With harmonic transition-state theory on r2SCAN+rVV10//rev-vdW-DF2, we obtain for the reaction Hf(N(CH3)2)3(NH2)* → Hf(N(CH3)2)2(NH2)* + N(CH3)2* on Hf/N-terminated HfN(100) (remark: the same calculation in rev-vdW-DF2 missed its lab check on barriers) a decadic logarithm of the forward rate coefficient in s⁻¹ at 200 °C of 0.1, a decadic logarithm of the forward rate coefficient in s⁻¹ at 300 °C of 2.4 and a decadic logarithm of the forward rate coefficient in s⁻¹ at 400 °C of 4.1.